1. GaSb-I, +2% equibiaxial strain in (001): DFT (PBEsol) energy relative to the unstrained cell 5.164 meV/atom, mean in-plane stress, positive in tension 1.535 GPa
2. B2 LuAu (space group Pm-3m), +3% biaxial strain in the (001) plane, other dimensions held: WC (remark: doubtful) energy relative to the unstrained cell 19.71 meV/atom
3. rhombohedral Cd2Zn3SeTe4 (space group R3m), [1-100] axis strained uniaxially by -1.6%: MACE-MPA-0 (machine-learned potential) energy relative to the unstrained cell 1.170 meV/atom, uniaxial stress, positive in tension -0.742 GPa
4. ilmenite-type ZnGeO3 (space group R-3), +0.5% biaxial strain in the (10-10) plane: DFT (PBE) energy relative to the unstrained cell 0.332 meV/atom, mean in-plane stress, positive in tension 1.200 GPa
5. orthorhombic GeSi2C2Sn (space group Imm2), +1.5% equibiaxial strain in (010): DFT-LDA (remark: doubtful) energy relative to the unstrained cell 5.457 meV/atom
6. beta-Y2Si2O7 (space group C2/m), +3.38% shear strain between [010] and [100]: SevenNet-l3i5 (machine-learned potential) energy relative to the unstrained cell 2.343 meV/atom, shear stress 1.654 GPa
7. monoclinic ordered Zr0.25Ti0.75O2 (space group Cm), +2.4% equibiaxial strain in (100): DFT-LDA energy relative to the unstrained cell 11.65 meV/atom, mean in-plane stress, positive in tension 6.194 GPa
8. WMoO6 (space group P21/m), +2% biaxial strain in the (001) plane: DFT-LDA energy relative to the unstrained cell 9.594 meV/atom, mean in-plane stress, positive in tension 5.649 GPa
9. K2AgGaCl6 (space group Fm-3m), -1.5% biaxial strain in the (111) plane: PET-OMAD-S (machine-learned potential) energy relative to the unstrained cell 1.416 meV/atom, mean in-plane stress, positive in tension -0.585 GPa
10. tetragonal InSe (space group I4/mcm), uniaxially strained by -3% along [001], zero transverse strain: MACE-MPA-0 (machine-learned potential) energy relative to the unstrained cell 5.847 meV/atom, uniaxial stress, positive in tension -2.148 GPa
11. tetragonal WSi2 (space group I4/mmm), [001] axis strained uniaxially by -1%: PET-OMat-S (machine-learned potential) energy relative to the unstrained cell 1.990 meV/atom, uniaxial stress, positive in tension -4.614 GPa
12. monoclinic Ru2FeNi (space group C2/m), -2.4% equibiaxial strain in (001): DFT (PBEsol) (remark: doubtful) energy relative to the unstrained cell 21.13 meV/atom
13. monoclinic HfTa2Nb2C5 (space group Cm), +1.6% biaxial strain in (001), no Poisson relaxation: PET-OMAD-S (machine-learned potential) energy relative to the unstrained cell 11.35 meV/atom, mean in-plane stress, positive in tension 9.835 GPa
14. GeSiN2O (space group P21), +0.75% biaxial strain in the (100) plane: HSEsol (remark: doubtful: it includes the strain energy of another functional's geometry) energy relative to the unstrained cell 4.295 meV/atom
15. Sc2SeTe2, isolated sheet, in-plane uniaxial ε = -2.4%, ⊥ shortest lattice translation: MACE-MPA-0 (machine-learned potential) energy relative to the unstrained cell 3.606 meV/atom, uniaxial stress, positive in tension -1.712 N/m
16. monoclinic InGa3Al2As6 (space group C2), shear strain of +3.6% between the [001] and [010] directions: PET-OMat-S+D3(BJ) (machine-learned potential) energy relative to the unstrained cell 4.599 meV/atom, shear stress 1.720 GPa
17. ordered Zr0.5Ti0.5Se2, isolated sheet, ε_biax = +1.6% in plane: DFT-LDA (remark: doubtful: it includes the strain energy of another functional's geometry) energy relative to the unstrained cell 20.03 meV/atom
18. cubic Y2O3 (space group Ia-3), +1.2% equibiaxial strain in (001): DFT (PBEsol) energy relative to the unstrained cell 2.626 meV/atom, mean in-plane stress, positive in tension 2.525 GPa
19. monoclinic Y2ScInN4 (space group P2/m), -1.5% biaxial strain in (010), no Poisson relaxation: DFT (PBEsol) energy relative to the unstrained cell 8.509 meV/atom, mean in-plane stress, positive in tension -6.942 GPa
20. Al2BN3, isolated sheet, ε_biax = +2% in plane: DFT (PBEsol) energy relative to the unstrained cell 21.67 meV/atom, mean in-plane stress, positive in tension 4.556 N/m
21. beta-GaSe (space group P63/mmc), +2.25% shear strain between [1-100] and [0001]: PET-OMat-S+D3(BJ) (machine-learned potential) energy relative to the unstrained cell 0.328 meV/atom, shear stress 0.186 GPa
22. MgZnCu (space group Imma), +3.6% uniaxial strain along [100], other dimensions held: PBE+D3(BJ) (remark: doubtful) energy relative to the unstrained cell 10.41 meV/atom
23. GaAlNP (space group P3m1), +4.5% shear strain between [11-20] and [1-100]: PET-OMat-S (machine-learned potential) energy relative to the unstrained cell 6.397 meV/atom, shear stress 2.937 GPa
24. monoclinic GeSi2N4 (space group Cc), [100] axis strained uniaxially by +1.6%: SevenNet-0+D3(BJ) (machine-learned potential) energy relative to the unstrained cell 1.633 meV/atom, uniaxial stress, positive in tension 3.256 GPa